- non-crystalline InGaZnO4 formed by cooling at 270 kelvin per picosecond, In atom (bonded to 5 O; 3.45 Å from the defect) at interstitial H (charge -1; as H on metal; nearest metals Zn at 1.6 Å, Ga at 2.4 Å, Ga at 2.6 Å, Zn at 3.3 Å and Zn at 3.4 Å): r2SCAN meta-GGA (remark: not checked against measurements; a learned potential made the glass; usually not the lowest form at this charge; includes a lasting rearrangement of the glass; without the cell's charged background, about 0.2 eV higher per unit of positive charge; with the core hole its sign may differ) initial-state chemical shift of the In 1s binding energy from its mean in the defect-free film -0.46 eV, initial-state ΔBE(In 1s) vs. the same atom without the defect -0.23 eV